HSE06 run on iron disilicide (FeSi₂) (Cmce) finished: calculated direct gap Eg^dir = 1.69 eV, calculated E_gap with SO coupling = 1.60 eV [experiment: smallest direct gap = 0.83 eV, band gap = 0.85 eV (orthorhombic β, 298 K, direct)]